Simulation summary

Ga$_{4}$P$_{3}$As (space group Pm, monoclinic) | WC | formation energy from the elements -0.37 eV/atom
SiTeH$_{2}$ (space group P4/mmm, tetragonal) | SCAN | formation energy from the elements 0.29 eV/atom